Calculations on RbTl2Al2F9 (P4bm) with r2SCAN meta-GGA yield a ΔH_f of -3.20 eV atom⁻¹.